Computed values

When the Va_Al–Si_Al center in wurtzite aluminum nitride in P63mc (M_tot = 3 μ_B at q = +1, M_tot = 2 μ_B at q = 0) is calculated with DD-r2SCAN (remark: the spin is unsure; such barriers missed their lab check, and real ones can be far lower), the Marcus activation energy for hole capture by the defect in charge state 0 is 0.50 eV.
When the Va_In–N_O center in bixbyite indium sesquioxide (In site surrounded by 6 O atoms averaging 2.19 Å away, m_tot(q = +3) = 1 μB, m_tot(q = +2) = 0 μB) is calculated with hybrid DFT (HSE06) (remark: it has rearranged away from the named sites; one charge is never the lowest (negative U); the same atoms are lower as another defect; the host also self-traps holes; from an extrapolated curve; such barriers missed their lab check, and real ones can be far lower), the Marcus activation energy for hole capture by the defect in charge state +2 is 0.14 eV.
We ran DD-r2SCAN on a N_O center in rutile germanium oxide in P42/mnm (total magnetic moment 0 μB for q = +5 and 1 μB for q = +4, metastable configuration at q = +5) (remark: it has rearranged away from the named sites; the same atoms are lower as another defect; an unsure charge correction; such barriers missed their lab check, and real ones can be far lower) and found that its Marcus activation energy for electron capture by the defect in charge state +5 is 1.19 eV, its classical barrier to hole trapping by the defect in charge state +4, from configuration-coordinate curves is 0.23 eV and its Marcus activation energy for hole capture by the defect in charge state +4 is 0.22 eV.
We ran HISS on Zn on Si's site next to interstitial Na in diamond cubic Si in Fd-3m (net spin 1 μB at charge 0 and 0 μB at charge -1) (remark: such barriers missed their lab check, and real ones can be far lower) and found that its Marcus activation energy for electron capture by the defect in charge state 0 is 0.44 eV and its Marcus activation energy for hole capture by the defect in charge state -1 is 0.03 eV.
When the Va_N–Fe_Ga center in wurtzite gallium(III) nitride in P63mc (M_tot = 4 μ_B at q = +2, M_tot = 5 μ_B at q = +1) is calculated with hybrid DFT (HSE06) (remark: such barriers missed their lab check, and real ones can be far lower), the Marcus activation energy for electron capture by the defect in charge state +2 is 0.56 eV, the classical barrier to hole trapping by the defect in charge state +1, from configuration-coordinate curves is 0.01 eV and the Marcus activation energy for hole capture by the defect in charge state +1 is 0.02 eV.
When a Se_O center in monoclinic gallia (O site surrounded by 3 Ga atoms averaging 1.91 Å away, m_tot(q = +2) = 0 μB, m_tot(q = +1) = 1 μB) is calculated with DFT (r2SCAN) (remark: a lower electronic state was found; one charge is never the lowest (negative U); one vibration describes it poorly; the host also self-traps holes; from an extrapolated curve; such barriers missed their lab check, and real ones can be far lower), the Marcus activation energy for hole capture by the defect in charge state +1 is 0.13 eV.
When the Ta_Hf–Ba_Hf center in monoclinic hafnium dioxide in P21/c (total magnetic moment 1 μB for q = 0 and 0 μB for q = -1, metastable configuration at q = -1) is calculated with DFT (r2SCAN) (remark: one charge is never the lowest (negative U); from an extrapolated curve; such barriers missed their lab check, and real ones can be far lower), the Marcus activation energy for electron capture by the defect in charge state 0 is 1.49 eV.
When a Mg_Zr center in monoclinic zirconium oxide (M_tot = 1 μ_B at q = -1, M_tot = 0 μ_B at q = -2) is calculated with HISS (remark: one charge is never the lowest (negative U); the host also self-traps holes; such barriers missed their lab check, and real ones can be far lower), the Marcus activation energy for hole capture by the defect in charge state -2 is 0.00 eV.
We ran HISS on N on B's site in h-BN in P63/mmc (net spin 0 μB at charge 0 and 1 μB at charge -1) (remark: a lower electronic state was found; the same atoms are lower as another defect; other motions may carry the capture; one vibration describes it poorly; from an extrapolated curve; such barriers missed their lab check, and real ones can be far lower) and found that its Marcus activation energy for hole capture by the defect in charge state -1 is 0.77 eV.